Simulation summary

Formula  System  Functional  Shortest bond from adsorbate O to surface Mo [Å]  Shortest bond from adsorbate C to surface Mo [Å]  Longest O-C bond length within the adsorbate [Å]  C-H bond length within the adsorbate [Å]
HCOO adsorbed on Mo(110) with a precoverage of 2.7 N(CH3)2 nm⁻²  simulation cell of 1.12 nm² in the surface plane  rev-vdW-DF2  2.14  2.29  1.38  1.10